First-principles data

Crystal & Case & Method & Remark & net spin magnetization integrated over the cell [Bohr magnetons] & Highest spin moment of any atom [Bohr magnetons] \\
\hline
half-Heusler SnPtTi & Sc substituting for Ti (Sc$_\text{Ti}$), 1 in 8 & GGA-PBE & doubtful & 0.388 & 0.059 \\